First-principles data

Task: estimate the DFT-r2SCAN result for Pd5Ge (C2/m).
Answer: mass density 11.20 g/cm3, formation energy with respect to competing phases -14 meV per atom, crystal binding energy relative to isolated atoms 4.37 eV atom⁻¹ and total density of states (TDOS) at EF 0.48 per eV per atom

Q: What does DFT-r2SCAN give for cubic antiperovskite Ca3BiN?
A: The mass density is 4.88 g/cm3 and the formation energy with respect to competing phases is -126 meV per atom.

Task: estimate the DFT-r2SCAN result for IrAlSi (Pnma).
Answer: mass density 8.68 g/cm3, formation energy with respect to competing phases 227 meV per atom, crystal binding energy relative to isolated atoms 5.69 eV atom⁻¹ and total density of states (TDOS) at EF 0.35 per eV per atom

Q: What does r2SCAN+U give for Sc2GaTiO6 (P31m)?
A: The mass density is 4.56 g/cm3, the formation energy with respect to competing phases is 79 meV per atom and the total density of states (TDOS) at EF is 0.10 per eV per atom.

Q: What does DFT-r2SCAN give for RbN (I41/amd)?
A: The mass density is 2.32 g/cm3, the formation energy with respect to competing phases is 54 meV per atom, the crystal binding energy relative to isolated atoms is 2.86 eV atom⁻¹ and the total density of states (TDOS) at EF is 0.45 per eV per atom.

Q: What does DFT-r2SCAN give for clinopyroxene MgGeO3?
A: The mass density is 4.43 g/cm3, the formation energy with respect to competing phases is -8 meV per atom and the crystal binding energy relative to isolated atoms is 5.17 eV atom⁻¹.
In experiments on MgGeO3 (ilmenite, R-3), the density is 4.97 g/cm³.

Q: What does r2SCAN+U give for Ca4TiO5 (R-3)?
A: The mass density is 3.60 g/cm3 and the formation energy with respect to competing phases is 73 meV per atom.

Q: What does DFT-r2SCAN give for Ca2Cu2Te3 (C2/m) (no spin)?
A: The mass density is 5.23 g/cm3 and the crystal binding energy relative to isolated atoms is 3.79 eV atom⁻¹.

Q: What does r2SCAN+rVV10 give for NbP (P-6m2) (no spin)?
A: The mass density is 6.46 g/cm3, the crystal binding energy relative to isolated atoms is 6.27 eV atom⁻¹ and the total density of states (TDOS) at EF is 0.185 per eV per atom.
In the lab, NbP (tetragonal, I41md) shows a density of 6.5 g/cm³ (298 K).

Q: What does r2SCAN+U+rVV10 give for Ba4ZnScOsMoO12 (P4/mmm)?
A: The mass density is 7.08 g/cm3 and the formation energy with respect to competing phases is 7 meV per atom.

Q: What does DFT-r2SCAN give for NbFeC (P4/nmm)?
A: The mass density is 7.56 g/cm3, the formation energy with respect to competing phases is 30 meV per atom, the crystal binding energy relative to isolated atoms is 6.64 eV atom⁻¹ and the total density of states (TDOS) at EF is 0.20 per eV per atom.

Task: estimate the r2SCAN+rVV10 result for Ni11IrTa6Te12 (Cm).
Answer: mass density 9.60 g/cm3, formation energy with respect to competing phases 22 meV per atom, crystal binding energy relative to isolated atoms 5.11 eV atom⁻¹ and total density of states (TDOS) at EF 0.48 per eV per atom

Task: estimate the DFT-r2SCAN result for AgSiF6 (P-1).
Answer: mass density 4.31 g/cm3, formation energy with respect to competing phases 5 meV per atom and crystal binding energy relative to isolated atoms 4.18 eV atom⁻¹

Task: estimate the DFT-r2SCAN result for HoFe4Al8 (I4/mmm).
Answer: mass density 5.32 g/cm3, formation energy with respect to competing phases -28 meV per atom and total density of states (TDOS) at EF 0.47 per eV per atom

Task: estimate the r2SCAN+rVV10 result for BiMo2O7 (P4/nbm).
Answer: mass density 5.53 g/cm3, formation energy with respect to competing phases 123 meV per atom, crystal binding energy relative to isolated atoms 5.31 eV atom⁻¹ and total density of states (TDOS) at EF 0.16 per eV per atom

Q: What does DFT-r2SCAN give for Gd2Zn2O5 (I-42d)?
A: The mass density is 6.96 g/cm3, the formation energy with respect to competing phases is 143 meV per atom and the crystal binding energy relative to isolated atoms is 5.45 eV atom⁻¹.

Q: What does DFT-r2SCAN give for SrIrO3 (Cmcm)?
A: The mass density is 8.86 g/cm3, the crystal binding energy relative to isolated atoms is 5.33 eV atom⁻¹ and the total density of states (TDOS) at EF is 0.275 per eV per atom.

Q: What does DFT-r2SCAN give for Nb4MnC2 (Cmcm)?
A: The mass density is 7.80 g/cm3, the formation energy with respect to competing phases is 90 meV per atom, the crystal binding energy relative to isolated atoms is 6.73 eV atom⁻¹ and the total density of states (TDOS) at EF is 0.46 per eV per atom.

Task: estimate the DFT-r2SCAN result for Ca3PaHf3TaO14 (R-3m).
Answer: mass density 7.42 g/cm3, formation energy with respect to competing phases 10 meV per atom and crystal binding energy relative to isolated atoms 7.25 eV atom⁻¹

Task: estimate the DFT-r2SCAN result for RaMn2N2 (P-3m1).
Answer: mass density 7.77 g/cm3, formation energy with respect to competing phases 168 meV per atom, crystal binding energy relative to isolated atoms 3.94 eV atom⁻¹ and total density of states (TDOS) at EF 0.25 per eV per atom

Task: estimate the r2SCAN+U result for BiVO3 (P21/c).
Answer: mass density 8.51 g/cm3

Task: estimate the DFT-r2SCAN result for Mg3MnScN4 (P2/c).
Answer: mass density 3.54 g/cm3, formation energy with respect to competing phases 86 meV per atom and crystal binding energy relative to isolated atoms 4.57 eV atom⁻¹

Task: estimate the r2SCAN+U result for Fe9V3O16 (P1).
Answer: mass density 4.98 g/cm3

Task: estimate the r2SCAN+rVV10 result for Ca2SnS4 (I-4).
Answer: mass density 2.58 g/cm3 and crystal binding energy relative to isolated atoms 4.26 eV atom⁻¹
In the lab, Ca2SnS4 (orthorhombic, Pnma) shows a density of 2.9256 g/cm³ (calculated from X-ray cell).